Computed values

| crystal | symmetry | case | method | remark | formation energy E_f [eV] |
|---|---|---|---|---|---|
| Na3Ca3AlP4 | No. 186 | neutral P-on-Al antisite defect (PAl), 44-atom supercell, referenced to the pure elements | DFT (LDA) | doubtful: it includes the strain energy of another functional's geometry | 2.3 |
| LaPd6In | No. 123 | neutral Pd vacancy (VPd) (next to 4 La and 8 Pd), 32-atom supercell, referenced to the pure elements | r2SCAN+SOC | - | 1.1 |